Simulation summary

| Compound | Symmetry | Case | Method | Remark | ω_max(Γ) [cm⁻¹] |
|---|---|---|---|---|---|
| monoclinic Ag2HgSSe3Si | Cm | - | PBEsol | without LO-TO splitting | 475 |
| orthorhombic Hg2MgTe3 | Imm2 | - | r2SCAN | without LO-TO splitting | 245 |
| monoclinic AlGa2N2P | Cm | - | r2SCAN | without LO-TO splitting | 665 |
| monoclinic Cs2S3Si | C2/m | - | PBEsol | without LO-TO splitting | 574 |
| triclinic F2NbS2 | P-1 | at 1 GPa | r²SCAN+D3(BJ) | without LO-TO splitting | 597 |
| FrLiHgS2 | I-4m2 | - | r²SCAN+D3(BJ) | without LO-TO splitting | 302 |
| trigonal As3Ga5InN3 | P3m1 | - | PBEsol | without LO-TO splitting | 572 |
| monoclinic Ag5Ba2S6Y | C2/m | - | r2SCAN | without LO-TO splitting | 324 |
| cubic Ag2Al | Fm-3m | - | PBEsol | without LO-TO splitting | 270 |
| ScInAl2N4 | P-4m2 | -1.2% biaxial strain in the (100) plane | PBEsol | without LO-TO splitting | 742 |
| tetragonal BiInO2Sc | I4mm | -2.4% biaxial strain in the (001) plane | MACE-MPA-0 (machine-learned potential) | without LO-TO splitting | 572 |
| C49 Si2Zr | - | -3% uniaxial strain along [100] | PBEsol | without LO-TO splitting | 456 |